Compound  Symmetry  Case  Method  Remark  Result
rhombohedral CaGa2SnO6  #148  -  DFT (r2SCAN)  -  static dielectric constant ε0 10.2
tetragonal In4Ga3Sb7  #119  Zn replacing Ga (Zn_Ga) (site 2 of 2), 1/6 substitution  DFT (PBEsol)  -  theoretical energy of the lowest unoccupied state relative to the highest occupied state 0.000 eV
kotulskite (PdTe)  P63/mmc  (11-20) surface, 6.2 Å film  vdW-DF3-opt1  doubtful  DOS within ~0.2 eV of EF 0.483 states/eV per atom
tetragonal NbRh2Al3  #123  Hg replacing Al (Hg_Al) (8-fold site), 1/12 substitution  OFR2  -  DOS within ~0.4 eV of EF 0.376 states/eV per atom
orthorhombic Ba4Cu3Zn  #25  -  DFT (PBEsol)  -  theoretical band gap Eg 0.00 eV
scheelite-type BaMoO4  -  Sb replacing Mo (Sb_Mo), 1/8 substitution  AM05  -  net μ_spin per cell 1.002 μ_B; highest spin moment of any atom 0.152 μ_B
tetragonal Mg2MoPd9  #123  Zn replacing Mg (Zn_Mg), 1/8 substitution  DFT (PBEsol)  -  DOS within ~0.4 eV of EF 0.781 states/eV per atom
GeSi11  C222  neutral Li interstitial, 24-atom cell, Ge-rich  hybrid DFT (HSE06)  doubtful: it includes the strain energy of another functional's geometry  E_form 0.52 eV
Au6GeBi2  P-3m1  -  HSE03  -  theoretical band gap Eg 0.00 eV
wolframite-type MgMoO4  -  (010)-oriented surface, 17.1 Å thick film  DFT (r2SCAN)  -  IP 7.12 eV
rhombohedral RhPt2Al4  #166  -  DFT (r2SCAN)  -  volume per atom 15.1 Å³ per atom
HfZrSn2S8  -  (100) slab, ~12 Å thick, outermost S replaced by Te  DFT (PBEsol)  -  theoretical band gap Eg 0.00 eV
tetragonal CrSnO4  #119  (100)-oriented surface, 5.7 Å thick film  hybrid DFT (HSE06)  -  conduction band minimum below the vacuum level 5.59 eV
tetragonal YHfNi  #129  neutral Y monovacancy (V_Y), 24-atom supercell, referenced to the pure elements  hybrid DFT (HSE06)  doubtful: it includes the strain energy of another functional's geometry  E_form 3.06 eV
triclinic Pb3SnSe4  #2  neutral Sn on the Se site (Sn_Se) (next to 5 Pb and 1 Sn), 32-atom supercell, referenced to the pure elements  DFT (PBEsol)  doubtful  E_form 2.11 eV
orthorhombic Sr2ZnSb2  #36  (100)-oriented surface, 9.2 Å thick film  DFT (r2SCAN)  -  γ_surf 0.75 J m-2
cubic KSrRhH6  #216  (110)-oriented surface, 5.4 Å thick film  DFT (PBEsol)  -  γ_surf 0.36 J m-2
orthorhombic PbSn2Te3  #71  (100)-oriented surface, 11.2 Å thick film  N12  doubtful  work function 3.98 eV
triclinic Li6TaNbO8  #2  -  DFT (PBEsol)  -  mean Nb–neighbor distance (6 nearest neighbors) 1.995 Å
hexagonal Ti6PtGe2  #189  neutral Ti on the Ge site (Ti_Ge), calculated in a cell of 27 atoms  DFT (r2SCAN)  -  DOS within ~0.4 eV of EF 0.957 states/eV per atom
triclinic CuNbO3  #2  (010)-oriented surface, 9.0 Å thick film  HISS  -  conduction band minimum below the vacuum level 3.70 eV
rhombohedral AgCuF6  #148  -  hybrid DFT (HSE06)  -  highest spin moment of any atom 1.237 μ_B
rhombohedral Y2CuSe  #166  -  DFT (LDA)  -  DOS within ~0.4 eV of EF 0.747 states/eV per atom
Pt3TeSe5  -  two-dimensional structure  DFT (PBEsol)  doubtful  conduction band minimum below the vacuum level 4.41 eV